Computed values

When B5P2AsSb2 in Imm2 is calculated with DFT-r2SCAN, the length of lattice vector a is 3.433 angstrom, the unit cell dimension b is 3.435 angstrom, the unit-cell edge length c is 24.52 angstrom, the mass density is 4.990 g cm⁻³, the average nearest-neighbor distance is 2.072 angstrom and the shortest interatomic distance is 2.022 angstrom. When a neutral Ga vacancy (V_Ga) (site 3 of 4) in indium gallium phosphide InGa7P8 in Amm2 (32-atom cell, from the pure elements) is calculated with DFT-HSE06 (remark: doubtful: it includes the strain energy of another functional's geometry), the ΔE_f is 5.27 eV.